tetragonal OsMnVTa in I4/mmm by MS-PBEl (remark: doubtful: it includes the strain energy of another functional's geometry) -> formation energy -0.28 eV/atom
monoclinic CrMo8W2 in C2/m by HSE06 (remark: doubtful: it includes the strain energy of another functional's geometry) -> formation energy 0.13 eV/atom
ilmenite-type VCuO3 in R-3 by PBEsol -> formation energy -1.81 eV/atom
rhombohedral Sc2Ga3InN6 in R3 by PET-OMat-S (machine-learned potential) -> formation energy -0.75 eV/atom
monoclinic Mo4Co2NbTa2 in C2/m by PBEsol -> formation energy -0.02 eV/atom
tetragonal AlZr2Sc in P4/mmm by optPBE-vdW (remark: doubtful: it includes the strain energy of another functional's geometry) -> formation energy -0.29 eV/atom
orthorhombic In3B2PAs4 in Imm2 by HSE06 (remark: doubtful: it includes the strain energy of another functional's geometry) -> formation energy 0.07 eV/atom
monoclinic FeGa3Ba8Se4 in Cm by PBEsol -> formation energy -1.04 eV/atom